Simulation summary

trigonal SiS2 (silicon disulfide) [P3221], pressure: 3 GPa | r²SCAN+D3(BJ)-ATM | low-frequency dielectric constant 9
C11b Cr2Al [I4/mmm], -1% [100] uniaxial strain | r2SCAN meta-GGA | lowest zone-center optical phonon frequency (negative if imaginary) 235.9 cm-1
zincblende Si0.5Ge0.5, biaxially strained by +1.2% in the (110) plane | GFN1-xTB (tight binding) | E(ε) − E(0) 2.968 meV atom⁻¹ | mean in-plane stress σ∥ (positive = tensile) 1.727 GPa
cubic V2MoCr [F-43m], biaxially strained by +3% in the (001) plane | r2SCAN meta-GGA (remark: without LO-TO splitting) | ω_max(Γ) 296 cm-1
hexagonal Zr3MoC2N2 [P-6m2] | PET-OMAD-S (machine-learned potential) | formation energy -1.2 eV/atom
hexagonal KBrI2 [P63/mmc] | r2SCAN meta-GGA | computed Eg 1.9 eV
rhombohedral NiPt [R-3m], biaxially strained by +0.75% in the (10-10) plane | CHGNet 0.3.0 (machine-learned potential) | V/N 14 Å3/atom
tetragonal Cu2ZnBr4 [P-42m], pressure: 4.5 GPa | GGA-PBEsol | computed lowest direct band-gap energy E_dir 1.269 eV
rhombohedral GeAs2S2Te2 [R3m] | revTPSS (remark: doubtful: it includes the strain energy of another functional's geometry) | formation energy 0.0 eV/atom
tetragonal Ag2TeI4 [I4/m], biaxially strained by +1.6% in the (100) plane | AM05 (remark: without LO-TO splitting) | ω_max(Γ) 139 cm-1
La3EuPo4 [Pm-3m] | GGA-PBEsol | Hill-averaged Poisson ratio 0.308 | polycrystalline longitudinal sound velocity 3.092 km s⁻¹ | polycrystalline transverse sound velocity 1.630 km s⁻¹ | Debye temperature derived from elastic moduli 165.8 K
tetragonal Ir2Pt [I4/mmm] | r²SCAN+SOC | V/N 15 Å3/atom